DFT results

| compound | symmetry | case | theory | remark | result |
|---|---|---|---|---|---|
| Mg6Cu16Si7 | Fm-3m, No. 225 | - | DFT-r2SCAN | −0.60 eV on another face | hydrogen adsorption energy calculated with the r²SCAN functional -0.36 eV |
| (0001) Ni5Al4Sb2 surface | P-3m1, No. 164 | without spin polarization | DFT-r2SCAN | - | surface energy σ 0.1 J/m^2 |